r²SCAN gives Fe2Pt2Ni3 [Cmmm] a D_calc of 12.73 g/cm3, a mean nearest-neighbour distance of 2.449 angstrom, a unit-cell parameter a of 3.861 angstrom, a lattice constant b of 17.51 angstrom, a c of 2.617 angstrom and an avg. NN distance at the Fe site (11 neighbors) of 2.596 angstrom. HSE gives Sr2Ti3O8 [C2/m] a D_calc of 4.301 g/cm3, a mean nearest-neighbour distance of 2.002 angstrom, a unit-cell parameter a of 11.73 angstrom, a lattice constant b of 6.127 angstrom, a c of 5.111 angstrom and an interaxial angle β in the conventional cell of 110.1 °.